Simulation summary

| Compound | Symmetry | Functional | Result |
|---|---|---|---|
| Pb3EuCl8 | R-3m | r2SCAN+rVV10 | volume 30.0 Å³/atom |
| Sc2HfZn3 | P4/mmm | r2SCAN meta-GGA | quadrupole coupling size (Hf) 584 MHz; highest NQR line (Hf) 125 MHz |
| Li5La5Si4N12 | P-4b2 | r2SCAN meta-GGA | elastic constant (C11) 232 GPa; elastic constant (C12) 101 GPa; elastic constant (C13) 83.3 GPa; elastic constant (C33) 238 GPa; elastic constant (C44) 79.1 GPa; elastic constant (C66) 83.0 GPa |
| Cs3U2NpS9 | P-3m1 | r2SCAN+rVV10 | volume 28.5 Å³/atom |
| C10H6O4N4 | Fmmm | r2SCAN+rVV10 shifted to the HSE06 gap | onset of direct absorption at 1 per μm 2.99 eV; calculated onset above band gap 0.04 eV; onset of direct absorption at 10 per μm 3.34 eV; direct absorption at 589 nm 0.00 per μm; efficiency of an ideal solar cell 0.5 μm thick by direct absorption 4.6 % |
| Rh3PtSn | P-1 | r2SCAN meta-GGA | electrons per atom (filled shells, Sn 5p) 2.6; band centre from the Fermi level (filled shells, Sn 5p) -4.46 eV |
| VNiAs2 | Pnma | r2SCAN meta-GGA | unscreened plasma energy of free electrons 2.66 eV; least unscreened plasma energy over polarisations 2.20 eV; lowest plasmon 20.87 eV; sunlight absorbed by an opaque piece 47 %; daylight through a 10 nm film 22 %; width of hyperbolic range 0.00 eV |
| Sr2BiSbS5 | Cmc21 | r2SCAN+rVV10 | states at Fermi level with spin-orbit coupling 0.02 per eV per atom |
| Li2In2Te3Se | C2 | HSE06 hybrid DFT | calculated band gap 2.25 eV |
| TiRuPtCu | Pmmm | r2SCAN meta-GGA | absorption of a small sphere in water (400 to 700 nm) 7.4 μm²/μm³; absorption of a small sphere in water (700 to 1350 nm) 2.9 μm²/μm³ |
| CaGa2I6 | R3 | r2SCAN+rVV10 | volume 39.7 Å³/atom |
| Ni7GaBi2As2 | I4/mmm | r2SCAN meta-GGA | permittivity at 633 nm (ε1) -9.3; permittivity at 633 nm (ε2) 21 |
| CaAu5 | F-43m | r2SCAN meta-GGA | unscreened plasma energy of free electrons 4.53 eV; plasmonic quality −ε1/ε2 at 633 nm 0.48; sunlight absorbed by an opaque piece 38 %; daylight through a 10 nm film 28 %; mean interband ε2 from 800 to 2500 nm 33 |
| KBC9N3F5 | P21/c | r2SCAN meta-GGA | field gradient Vzz (K) 0.89 ×10²¹ V/m²; field gradient's asymmetry (K) 0.22; quadrupole coupling size (K) 1.30 MHz; highest NQR line (K) 0.655 MHz; field gradient Vzz (B) -0.62 ×10²¹ V/m²; field gradient's asymmetry (B) 0.07 |
| KNa2CuH4 | I-4 | r2SCAN meta-GGA | calculated least direct gap 2.18 eV |
| Cu5Ga3 | Cmcm | r2SCAN meta-GGA | plasma frequency 6.96 eV; rms Fermi velocity 11.2 ×10⁵ m/s; resistivity times mean free path 11.9 ×10⁻¹⁶ Ω m²; lowest plasma frequency 6.04 eV; highest plasma frequency 7.62 eV; resistivity times mean free path along best axis 10.0 ×10⁻¹⁶ Ω m² |
| AgIn5Te8 | C2 | r2SCAN+rVV10 | mean Bader basin volume (Ag) 25.2 Å³; mean Bader basin volume (In) 24.7 Å³; mean Bader basin volume (Te) 42.6 Å³ |
| BaSr2LaRh | P4/mmm | r2SCAN meta-GGA | elastic constant (C11) 35.8 GPa; elastic constant (C12) 8.0 GPa; elastic constant (C13) 17.0 GPa; elastic constant (C33) 59.8 GPa; elastic constant (C44) 14.4 GPa; elastic constant (C66) 6.2 GPa |
| cubic Cs2ZrI6 | - | r2SCAN with spin–orbit coupling | valence spin splitting 0.00 meV; valence spin splitting coefficient α 0.00 eV Å; conduction spin splitting 0.00 meV; conduction spin splitting coefficient α 0.00 eV Å |
| Cs3NpCl6 | C2/m | r2SCAN+U | sizes of spin moments (with spin-orbit coupling, Np) 3.57 μB; net spin moment (with spin-orbit coupling) 3.88 μB per formula unit |
| SbS6IF6 | P2/c | r2SCAN+rVV10 | formation energy -1.25 eV/atom |
| PdSe2 | Pbcn | r2SCAN meta-GGA | states at the Fermi level 0.57 per eV per atom |
| K2CeTeO6 | Fm-3m | r2SCAN with spin–orbit coupling | valence split off energy 0.018 eV; valence spin splitting 0.00 meV; valence spin splitting coefficient α 0.00 eV Å; conduction spin splitting 0.00 meV; conduction spin splitting coefficient α 0.00 eV Å |
| Sr2Pt3Cu | R-3m | r2SCAN meta-GGA | resistivity times mean free path along worst axis 16.6 ×10⁻¹⁶ Ω m² |